| Crystal | Space group | Theory | Result |
|---|---|---|---|
| Ir₄Ge₅ | P4̄c2 | DFT-r2SCAN | average atomic basin volume of iridium from Bader analysis 19.1 Å3; average atomic basin volume of germanium from Bader analysis 13.9 Å3 |
| BaPd(SO₄)₂ | C2/m | r2SCAN with spin–orbit coupling | r2SCAN E_g w/ SOC 1.60 eV |
| LaY₂Si₄ | Immm | DFT-r2SCAN | stiffness coefficient c44 63.2 GPa; stiffness coefficient c55 53.5 GPa; stiffness coefficient c66 91.8 GPa |
| Sc₆Ni₁₆Ga₇ | Fm3̄m | DFT-r2SCAN | orbital-resolved DOS at E_F for Sc 3d (eV⁻¹ per Sc atom) 0.77; orbital-resolved DOS at E_F for Ni 3d (eV⁻¹ per Ni atom) 0.73; orbital-resolved DOS at E_F for Ga 4s (eV⁻¹ per Ga atom) 0.040; orbital-resolved DOS at E_F for Ga 4p (eV⁻¹ per Ga atom) 0.49 |
| CaSb₃F₁₅ | P2₁2₁2₁ | DFT-r2SCAN | main component V_zz of the EFG tensor at Ca -0.87 ×10²¹ V/m²; electric field gradient asymmetry η at the calcium nucleus 0.91; magnitude of the Ca quadrupole coupling constant 0.860 MHz; max. NQR freq. (Ca) 0.168 MHz |
| LaAu6Al | P4/mmm | DFT-r2SCAN | unscreened plasma energy of the conduction electrons 5.26 eV; lowest principal unscreened plasma frequency 3.34 eV; position of the lowest plasmon resonance 9.40 eV; plasmonic figure of merit −ε′/ε″ at 633 nm 0.78; solar absorptance α_s (opaque) 30 %; visible light transmittance of a 10 nm film 34 % |
| LaHfZn₂ | P4/mmm | DFT-r2SCAN | ε′(633 nm) -0.63; imaginary permittivity ε″ at 633 nm 19 |
| BaYZn₂ | P4/mmm | DFT-r2SCAN | ε′(633 nm) -2.0; imaginary permittivity ε″ at 633 nm 16 |